Computed values

crystal; case; method; remark; result
α-quartz SiO₂(0001) with 9.7 OH per nm², all in geminal Si(OH)2 pairs; etch step (*O)2SiF2 + H2O(g) → (*O)SiF2(OH) + *OH (H2O breaking the Si-O back bond), cell area 1.44 nm²; ωB97M-V//r²SCAN+rVV10; r2SCAN+rVV10 missed its lab check on barriers; "activation barrier (from the adsorbed state) 1.49 eV; transition-state energy (relative to the separated reactants) 0.80 eV; reverse barrier 1.11 eV"
(2×1) phase of H-covered Si(001); "reaction H* + H* → H2(g) (recombinative desorption; both atoms leave one Ge atom) with both atoms from the first of two neighbouring top atoms that aren't dimerised (GeH-H and GeH-H), surface supercell of 2.36 nm²"; RPBE//r²SCAN+rVV10; r2SCAN+rVV10 missed its lab check on barriers; "activation barrier 1.59 eV; reverse barrier (from the adsorbed products) 0.66 eV"
amorphous Si3N4 with 4.3 NH2 and 4.3 NH per nm², carrying the product of N-H* + Mo(NMe2)4 → N-Mo(NMe2)3* + HNMe2; reaction Mo(NMe2)3* + H2 → MoH(NMe2)2* + HNMe2, 1.16 nm² cell; rev-vdW-DF2//r²SCAN+rVV10; "not checked against measurements; its edge-sharing tetrahedra may be unusually reactive; one patch of a glass that a learned potential made; the reference surface relaxed to a lower form; the slab has a lower form"; "activation barrier (from the adsorbed state) 1.04 eV; transition-state energy (relative to the separated reactants) 0.98 eV; reaction energy (from the separated reactants to the separated products, with the surface annealed) 0.87 eV"
Si(110) with H termination away from the reaction site; reaction I* + H* → HI(g) (recombinative desorption) at two bonded surface atoms (Ge-I and Ge-H), surface supercell of 1.25 nm²; HSE06-D3(BJ)//r²SCAN+rVV10 with a CCSD(T) cluster correction; r2SCAN+rVV10 missed its lab check on barriers; "activation barrier 2.15 eV; reverse barrier (from the adsorbed products) 0.06 eV; overall barrier (largest rise from any state to a later one, desorption included) 2.56 eV"
bare Ge(001)-(2×1) surface, biaxial strain −3.0%; "reaction SiH2Cl2(g) → SiH2Cl* + Cl* (dissociative adsorption; the two halves go to facing atoms of two dimer rows) at whichever two nearby dimer atoms give the lowest path (bare Ge and bare Ge), surface supercell of 2.41 nm²"; r²SCAN+rVV10; "this method missed its lab check on barriers; no saddle was found; the barrier from the intact adsorbed state is unknown"; activation barrier (from the start of the path) 0.00 eV
a-HfO₂ (6.7 OH/nm²); "reaction [C4H9O3P]H* + Hf(OtBu)4 → [C4H9O3P]Hf(OtBu)3* + tBuOH (Hf(OtBu)4 = tetrakis(tert-butoxo)hafnium) at a full inhibitor layer of butylphosphonic acid (bound by BuPO3H2 + OH* → PC4H10O3* + H2O; 3.3 per nm²), less one molecule per cell,, supercell area of 1.19 nm²"; rev-vdW-DF2//r²SCAN+rVV10; "not checked against measurements; crowded by its periodic images; one patch of a glass that a learned potential made"; activation barrier (from the adsorbed state) 0.89 eV
bare tungsten(110); "reaction C6H13S* + H2O → HexSH + OH* at a full inhibitor layer of hexanethiol (bound by HexSH → C6H13S* + ½ H2; 6.1 per nm²), supercell area of 1.48 nm²"; r²SCAN+rVV10; "this method missed its lab check on layers' densities and losses; a higher saddle may lie on the way; an unconfirmed saddle; includes a rearrangement of the surface; the reference surface relaxed to a lower form; the saddle may be that of another motion"; activation barrier (from the adsorbed state) 0.92 eV
bare α-Al2O3(0001); etch step HCl(g) → Cl (on 1 Al) + H (on 1 O) (HCl splitting its H-Cl bond, starting over Al and O), 1.37 nm² cell; r²SCAN+rVV10; "not checked against measurements; no saddle was found"; activation barrier (from the start of the path) 0.00 eV